DFT results

[transition-state theory on rev-vdW-DF2//r2SCAN+rVV10 (no better than guessing on published processes)] bare Ru(0001) vs. monoclinic ZrO₂(1̄11) hydroxylated to 4.5 nm⁻² bridging OH, initial uptake of bis(cyclopentadienyl)ruthenium with no inhibitor, precursor at 10 Pa (remark: this method missed its lab check on sticking probabilities; first steps on ideal surfaces, not a film's selectivity; this approach missed its lab check on selectivity; uptake on Ru(0001) may be too high; uptake on ZrO2 may be too high): log10 of the relative uptake rate on Ru(0001) versus ZrO₂ at 150 °C = 19.0, log10 of the relative uptake rate on Ru(0001) versus ZrO₂ at 250 °C = 16.2, log10 of the relative uptake rate on Ru(0001) versus ZrO₂ at 350 °C = 14.3